DFT results

MgZn$_{3}$Se$_{4}$ (Pm$\bar{3}$m) by optB88-vdW (remark: doubtful) → density of states within about 0.4 eV of the Fermi level 0.196 states/eV per atom
Hf$_{4}$ZrN$_{5}$ (I4/m), v$_{\mathrm{N}}^{0}$ (next to 4 Hf and 2 Zr), periodic cell with 30 atoms by r²SCAN+rVV10 → density of states within about 0.4 eV of the Fermi level 0.314 states/eV per atom
LaPd$_{2}$AsP (I4mm) by r2SCAN → density of states within about 0.4 eV of the Fermi level 0.303 states/eV per atom, energy of mixing from LaPd2As2 and LaPd2P2 in the I4/mmm structure -0.356 meV/atom
Zr$_{2}$CSn MAX phase (P6$_{3}$/mmc), Ge$_{\mathrm{Sn}}$, doped with 25% germanium by PBEsol → density of states within about 0.4 eV of the Fermi level 0.377 states/eV per atom
GaAlNAs (P3m1) by r2SCAN → density of states within about 0.4 eV of the Fermi level 0.110 states/eV per atom
LiCaSn (P-6m2), Ni substituting for Li (3-fold site), 1 in 12 by r²SCAN+rVV10 → density of states within about 0.4 eV of the Fermi level 0.476 states/eV per atom
diamond-cubic Ge (Fd-3m) by optB86b-vdW → density of states within about 0.4 eV of the Fermi level 0.035 states/eV per atom
Si$_{4}$GeSn$_{3}$ (Cm) by r2SCAN → density of states within about 0.4 eV of the Fermi level 0.043 states/eV per atom